Within r²SCAN, the point defect Pd_Hf in hexagonal Hf2S [No. 194] (1 in 16) is found to have a lattice parameter along the a axis of 3.371 Å, a c of 11.77 Å, a mean dopant–neighbour distance over the 3 closest atoms of 2.724 Å and a ΔV_atom/V_atom of -0.388 %.
The point defect S_N in pyrite-type PdN2 [No. 205] (1 in 32) was studied in GGA-PBEsol (remark: doubtful), where its substitution energy E_sub equals -0.01 eV.